Simulation summary

formula	space group	system	functional	result
Pd3Pt3Fe2	#99	biaxial ε∥ = +0.8%, (001) plane	DFT (PBEsol)	a-axis length 3.871 angstrom; length of lattice vector c 7.603 angstrom; ρ 14.81 g/cm³; avg. NN distance rNN 2.706 angstrom; distance from palladium to the closest atom in its first coordination shell 2.701 angstrom; longest Pd bond length in the first coordination shell 2.737 angstrom
CrHg2O4	#139	-	DFT (PBE)	a-axis length 3.566 angstrom; length of lattice vector c 14.41 angstrom; ρ 9.373 g/cm³; avg. NN distance rNN 2.076 angstrom